Computed values

formula, space group, experiment, functional, result
tetragonal Li2Ti2CoRhSi2, P-4m2, -, r2SCAN shifted to the HSE06 gap, refractive index in the long-wavelength limit 4.12; electronic contribution to the dielectric constant 16.9; refractive index n (λ = 589 nm) 5.64; optical birefringence (λ → ∞) 0.034; optical anisotropy Δn (589 nm) 0.074; photon energy hν at the 1 per micron onset of direct absorption 2.09 eV
Ca2P2O7, C2/m, Ca2P2O7 (phase not stated): refractive index = 1.585 (at 589 nm), r2SCAN shifted to the HSE06 gap, refractive index in the long-wavelength limit 1.61; electronic contribution to the dielectric constant 2.58; refractive index n (λ = 589 nm) 1.62; optical birefringence (λ → ∞) 0.022; optical anisotropy Δn (589 nm) 0.023; Abbe number 78